Calculated properties

AM05 run on TiNb7 in I4/mmm, (100) surface, 6.9 Å film finished: near-Fermi-level density of states (DOS, window half-width ≈ 0.2 eV) = 1.463 states/eV per atom
MS-B86bl run on ZrZn3 in P63/mmc, (0001) surface, 10.8 Å film finished: near-Fermi-level density of states (DOS, window half-width ≈ 0.2 eV) = 0.627 states/eV per atom
PBEsol run on Pd₃CuZn in Cmcm, orthorhombic, (001) slab, t_film = 8.1 Å finished: near-Fermi-level density of states (DOS, window half-width ≈ 0.2 eV) = 0.538 states/eV per atom
r²SCAN run on SrTiIr in P4/nmm, tetragonal finished: near-Fermi-level density of states (DOS, window half-width ≈ 0.2 eV) = 1.056 states/eV per atom
HSE06 run on NbW, (010)-oriented film, around 11 Å thick, {100} surface in the parent cubic setting, substitutional Mo on the outermost W sites finished: near-Fermi-level density of states (DOS, window half-width ≈ 0.2 eV) = 0.598 states/eV per atom
HSE06 run on RuCo2CuAl4 in I4/mmm finished: near-Fermi-level density of states (DOS, window half-width ≈ 0.2 eV) = 0.176 states/eV per atom
r²SCAN run on EuPdP in P6₃/mmc, hexagonal, (11-20) slab, t_film = 6.2 Å (remark: doubtful) finished: near-Fermi-level density of states (DOS, window half-width ≈ 0.2 eV) = 1.445 states/eV per atom
r²SCAN+SOC run on TiPd₂ in I4/mmm, tetragonal, (001) slab, t_film = 8.6 Å finished: near-Fermi-level density of states (DOS, window half-width ≈ 0.2 eV) = 0.900 states/eV per atom
r²SCAN run on TiCoSi4 in R-3m finished: near-Fermi-level density of states (DOS, window half-width ≈ 0.2 eV) = 0.288 states/eV per atom
HSE03 run on CrCo₃ in I4/mmm, tetragonal, (100) slab, t_film = 3.5 Å finished: near-Fermi-level density of states (DOS, window half-width ≈ 0.2 eV) = 0.305 states/eV per atom, spin polarization near the Fermi level = -22.35 %, largest atomic spin magnetic moment = 3.739 Bohr magnetons
HISS run on TmCo2B2C in I4/mmm finished: near-Fermi-level density of states (DOS, window half-width ≈ 0.2 eV) = 0.250 states/eV per atom, spin polarization near the Fermi level = -26.15 %, largest atomic spin magnetic moment = 1.945 Bohr magnetons
PBEsol run on WRu2 in I41/amd, (001) surface, 11.7 Å film finished: near-Fermi-level density of states (DOS, window half-width ≈ 0.2 eV) = 0.892 states/eV per atom
HSE06 run on Pt₅Ag₆, (100)-oriented film, ~9 Å slab cut parallel to the {211} planes of the cubic parent structure finished: near-Fermi-level density of states (DOS, window half-width ≈ 0.2 eV) = 0.369 states/eV per atom
SOGGA run on Rh2Pd in I4/mmm finished: near-Fermi-level density of states (DOS, window half-width ≈ 0.2 eV) = 1.783 states/eV per atom, mean Fermi speed = 3.351 10⁵ m/s
SG4 run on Ti₃TaAl₂C₂ in P3m1, trigonal, (11-20) slab, t_film = 7.6 Å finished: near-Fermi-level density of states (DOS, window half-width ≈ 0.2 eV) = 0.684 states/eV per atom
vdW-DF3-opt1 run on Sr₂CaIr in Pnma, orthorhombic, (010) slab, t_film = 9.7 Å finished: near-Fermi-level density of states (DOS, window half-width ≈ 0.2 eV) = 0.383 states/eV per atom
TM run on Sc₄BBr₃Cl₂ in C2/m, monoclinic finished: near-Fermi-level density of states (DOS, window half-width ≈ 0.2 eV) = 0.436 states/eV per atom
N12 run on AgCu₃In in P-1, triclinic, (001) slab, t_film = 6.1 Å (remark: doubtful) finished: near-Fermi-level density of states (DOS, window half-width ≈ 0.2 eV) = 0.375 states/eV per atom
r²SCAN run on Y₄HfN₅ in I4/m, tetragonal finished: near-Fermi-level density of states (DOS, window half-width ≈ 0.2 eV) = 0.136 states/eV per atom
r²SCAN run on MoIrAl in Imma, (001) surface, 11.2 Å film finished: near-Fermi-level density of states (DOS, window half-width ≈ 0.2 eV) = 0.500 states/eV per atom
PBEsol run on Rh₈Co in I4/mmm, tetragonal, (001) slab, t_film = 3.7 Å (remark: not the ground state) finished: near-Fermi-level density of states (DOS, window half-width ≈ 0.2 eV) = 2.088 states/eV per atom, spin polarization near the Fermi level = -13.54 %, largest atomic spin magnetic moment = 1.840 Bohr magnetons
HSE06 run on HfV₂P in Cmcm, orthorhombic finished: near-Fermi-level density of states (DOS, window half-width ≈ 0.2 eV) = 0.344 states/eV per atom
HSE06 run on HfCrP, (001) film, about 8 Å thick, with Zr for the outermost Hf finished: near-Fermi-level density of states (DOS, window half-width ≈ 0.2 eV) = 0.283 states/eV per atom
LDA run on ZrTiC2 in R-3m, (11-20) surface, 4.8 Å film (remark: doubtful) finished: near-Fermi-level density of states (DOS, window half-width ≈ 0.2 eV) = 0.544 states/eV per atom
HSE06 run on LaRhSn₂ in Cmcm, orthorhombic, (001) slab, t_film = 4.6 Å finished: near-Fermi-level density of states (DOS, window half-width ≈ 0.2 eV) = 0.650 states/eV per atom
PBEsol run on α-NiS in P63/mmc, (10-10) surface, 8.8 Å film finished: near-Fermi-level density of states (DOS, window half-width ≈ 0.2 eV) = 0.720 states/eV per atom
r²SCAN run on Au2Ag3 in Fdd2, (100) surface, 9.7 Å film (remark: doubtful) finished: near-Fermi-level density of states (DOS, window half-width ≈ 0.2 eV) = 0.240 states/eV per atom
PBEsol run on TaRu3Si2 in P4/mmm finished: near-Fermi-level density of states (DOS, window half-width ≈ 0.2 eV) = 0.516 states/eV per atom, G_VRH = 104.5 GPa, VRH-averaged elastic modulus E = 278.4 GPa, C11 = 469.5 GPa, C12 = 154.9 GPa, C13 = 206.4 GPa
vdW-DF-C09 run on KMnTe₂ in I-4m2, tetragonal, (100) slab, t_film = 4.3 Å finished: near-Fermi-level density of states (DOS, window half-width ≈ 0.2 eV) = 0.294 states/eV per atom, spin polarization near the Fermi level = 95.97 %, largest atomic spin magnetic moment = 4.062 Bohr magnetons
BEEF-vdW run on Sc3RhGaAl2Sn2, (010) film, about 12 Å thick ({10-10} on the underlying hexagonal axes) finished: near-Fermi-level density of states (DOS, window half-width ≈ 0.2 eV) = 0.524 states/eV per atom
PBEsol run on YNiAl₄Ge₂ in R-3m, rhombohedral, (11-20) slab, t_film = 4.1 Å finished: near-Fermi-level density of states (DOS, window half-width ≈ 0.2 eV) = 0.369 states/eV per atom
r²SCAN run on CoCu₅Al₄ in C2/m, monoclinic, (010) slab, t_film = 5.9 Å finished: near-Fermi-level density of states (DOS, window half-width ≈ 0.2 eV) = 0.462 states/eV per atom, largest atomic spin magnetic moment = 1.833 Bohr magnetons